r2SCAN+U predicts that ZnNi9O10 [No. 2] has an electrons per atom (filled shells, Zn 3d) of 9.9, a band centre from the valence band top (filled shells, Zn 3d) of -4.89 eV, an electrons per atom (filled shells, Ni 3d) of 8.2, a band centre from the valence band top (filled shells, Ni 3d) of -2.84 eV, an electrons per atom (filled shells, O 2p) of 5.3 and a band centre from the valence band top (filled shells, O 2p) of -3.38 eV.
r2SCAN predicts that Sc2CoNiIn4 [No. 38] has an electrons per atom (filled shells, Sc 3d) of 1.8, a band centre from the Fermi level (filled shells, Sc 3d) of -1.68 eV, an electrons per atom (filled shells, Co 3d) of 8.0, a band centre from the Fermi level (filled shells, Co 3d) of -1.49 eV, an electrons per atom (filled shells, Ni 3d) of 8.9 and a band centre from the Fermi level (filled shells, Ni 3d) of -1.79 eV.
r2SCAN predicts that Mg3MoN4 [No. 31] has an electrons per atom (filled shells, Mo 4d) of 3.8, a band centre from the valence band top (filled shells, Mo 4d) of -3.35 eV, an electrons per atom (filled shells, N 2p) of 4.5 and a band centre from the valence band top (filled shells, N 2p) of -1.78 eV.
r2SCAN+rVV10 predicts that Rb5Te2Br2 [No. 64] has an electrons per atom (filled shells, Br 4p) of 5.8 and a band centre from the valence band top (filled shells, Br 4p) of -3.46 eV.
r2SCAN+rVV10 gives BaAgSb2 [No. 129] an electrons per atom (filled shells, Ba 5p) of 6.0, a band centre from the Fermi level (filled shells, Ba 5p) of -13.31 eV, an electrons per atom (filled shells, Ag 4d) of 9.8, a band centre from the Fermi level (filled shells, Ag 4d) of -4.58 eV, an electrons per atom (filled shells, Sb 5s) of 1.8 and a band centre from the Fermi level (filled shells, Sb 5s) of -8.82 eV.
r2SCAN predicts that MgPd6Au5 [No. 71] has an electrons per atom (filled shells, Pd 4d) of 9.5, a band centre from the Fermi level (filled shells, Pd 4d) of -2.09 eV, an electrons per atom (filled shells, Au 5d) of 9.7 and a band centre from the Fermi level (filled shells, Au 5d) of -3.97 eV.
r2SCAN+U predicts that CaMo2O4 [No. 63] has an electrons per atom (filled shells, Mo 4d) of 4.1, a band centre from the valence band top (filled shells, Mo 4d) of -3.09 eV, an electrons per atom (filled shells, O 2p) of 5.1 and a band centre from the valence band top (filled shells, O 2p) of -3.98 eV.
r2SCAN+rVV10 gives Na2SnSiS4 [No. 31] an electrons per atom (filled shells, Sn 5s) of 1.8, a band centre from the valence band top (filled shells, Sn 5s) of -5.18 eV, an electrons per atom (filled shells, Sn 5p) of 1.8, an electrons per atom (filled shells, Si 3p) of 2.2, an electrons per atom (filled shells, S 3p) of 4.8 and a band centre from the valence band top (filled shells, S 3p) of -2.23 eV.